DFT results

| Crystal | Space group | Case | Method | Result |
|---|---|---|---|---|
| β-lutetium pyrosilicate | - | - | r²SCAN | m_e* 0.48 mₑ |
| KCrSe₂ | R-3m, no. 166 | +0.5% (0001) biaxial strain | PW91 | largest local magnetic moment (spin contribution) 3.120 Bohr magnetons |